Simulation summary

When a neutral Cu-on-Pd antisite (next to 2 Bi, 2 Cu and 8 Pd) in Pd6CuBi (P4/mmm) (32-atom cell, from the pure elements) is calculated with r2SCAN+SOC (remark: doubtful: it includes the strain energy of another functional's geometry), the ΔEf is 0.08 eV.

We ran DFT-LDA on neutral V_Mo (site 1 of 2) in a sheet of MoReS4 (36-atom supercell, referenced to the pure elements) (remark: doubtful: it includes the strain energy of another functional's geometry) and found that its ΔEf is 4.81 eV.